Relaxed structures from a DFT study of one impact of a neutral 25 eV Ar atom on AlN(0001), with NH2 on three in four of the top Al atoms and NH3 on the rest; incident along the normal, on a line that passes 0.88 Å from H 0.5 Å above the top and 0.77 Å from H 0.3 Å above the top

They can include metastable forms, forms that only their symmetry keeps from distorting, and reference structures, such as a clean host or a free molecule. Many lattices were held, and may come from another functional. Learned potentials proposed many of the starting structures, and made any amorphous part.

A slab (48 Al, 36 H and 60 N atoms), relaxed in r2SCAN with the first 33 atoms held:
144
Lattice="-5.3759 9.3113 0 -10.7517 0 0 0 0 25.5" pbc="T T F"
H -8.965 0.009 2
H -11.637 1.552 2
H -8.965 3.095 2
H -3.589 3.113 2
H -6.262 4.656 2
H -8.965 6.216 2
H -3.589 6.199 2
H -11.637 7.759 2
H -8.965 9.303 2
N -3.583 0.002 3.022
N -6.272 1.552 3.023
N -0.898 1.552 3.022
N -8.959 3.105 3.022
N -3.583 3.103 3.022
N -11.648 4.656 3.023
N -6.274 4.656 3.022
N -14.335 6.209 3.023
N -8.959 6.206 3.022
N -11.649 7.759 3.023
N -6.272 7.759 3.023
N -14.335 9.31 3.023
Al -7.131 0.063 3.587
Al -9.856 1.552 3.617
Al -4.553 1.552 3.587
Al -7.132 3.041 3.587
Al -12.507 3.167 3.587
Al -9.929 4.656 3.587
Al -4.48 4.656 3.617
Al -12.507 6.144 3.587
Al -7.131 6.271 3.587
Al -9.855 7.76 3.617
Al -4.553 7.759 3.587
Al -7.131 9.248 3.587
N -1.799 0.011 5.481
N -9.857 1.554 5.476
N -4.467 1.553 5.482
N -7.176 3.114 5.481
N -1.797 3.092 5.482
N -9.843 4.657 5.481
N -4.481 4.654 5.476
N -12.55 6.217 5.48
N -7.173 6.196 5.481
N -15.22 7.76 5.48
N -9.854 7.76 5.476
N -12.549 9.301 5.48
Al -3.58 0.009 6.107
Al -6.271 1.554 6.073
Al -0.906 1.551 6.107
Al -8.957 3.113 6.107
Al -3.578 3.096 6.107
Al -11.646 4.654 6.073
Al -6.282 4.654 6.107
Al -14.333 6.214 6.1
Al -8.953 6.2 6.107
Al -11.655 7.758 6.1
Al -6.274 7.759 6.073
Al -14.331 9.306 6.1
N -8.96 0.007 7.976
N -3.589 0 7.988
N -0.894 1.548 7.988
N -6.271 1.555 7.976
N -8.965 3.105 7.988
N -3.581 3.107 7.988
N -11.646 4.653 7.975
N -6.27 4.65 7.988
N -8.956 6.212 7.988
N -3.59 6.204 7.976
N -11.642 7.756 7.976
N -6.275 7.758 7.975
Al -9.856 1.553 8.611
Al -4.478 1.557 8.598
Al -7.175 3.103 8.599
Al -1.789 3.099 8.598
Al -9.853 4.662 8.599
Al -4.481 4.655 8.611
Al -12.549 6.208 8.578
Al -7.164 6.201 8.599
Al -15.229 7.763 8.578
Al -9.855 7.759 8.611
Al -12.542 9.307 8.578
Al -7.173 9.31 8.598
N -9.856 1.553 10.491
N -4.479 1.566 10.486
N -12.532 3.096 10.486
N -7.189 3.096 10.487
N -9.851 4.677 10.487
N -4.481 4.654 10.491
N -12.557 6.209 10.457
N -7.151 6.193 10.487
N -15.223 7.77 10.457
N -9.854 7.759 10.491
N -12.539 9.299 10.457
N -7.181 9.305 10.486
Al -6.279 1.543 11.008
Al -11.652 4.666 11.008
Al -6.261 7.758 11.008
Al -8.948 0.005 11.088
Al -3.6 0.005 11.117
Al -0.893 1.535 11.117
Al -8.987 3.111 11.114
Al -3.571 3.115 11.117
Al -6.265 4.629 11.114
Al -8.94 6.227 11.114
Al -3.594 6.215 11.088
Al -11.649 7.747 11.088
N -6.332 1.461 12.937
N -11.695 4.752 12.937
N -6.164 7.752 12.937
N -8.867 0.107 12.951
N -3.764 0.057 12.963
N -0.857 1.367 12.963
N -9.189 3.17 12.959
N -3.444 3.23 12.963
N -6.215 4.423 12.959
N -3.723 6.234 12.951
N -8.786 6.372 12.959
N -11.602 7.624 12.951
H -5.538 0.872 13.244
H -7.245 1.016 13.207
H -12.602 4.359 13.244
H -11.624 5.766 13.207
H -5.321 7.184 13.207
H -6.051 8.734 13.244
H -9.727 0.567 13.266
H -6.232 2.418 13.306
H -10.916 4.188 13.305
H -3.692 5.259 13.266
H -7.042 7.359 13.305
H -10.773 8.139 13.266
H -8.968 4.046 13.423
H -7.085 4.175 13.421
H -8.138 5.74 13.42
H -13.683 6.663 13.426
H -12.37 8.095 13.426
H -14.267 8.517 13.426
H -3.575 0.925 13.453
H -1.704 1.094 13.451
H -11.108 2.075 13.494
H -8.862 2.4 13.538
H -2.786 2.631 13.452
H -4.309 3.311 13.492
H -5.716 5.092 13.539
H -9.616 6.471 13.538
H -8.777 8.579 13.493
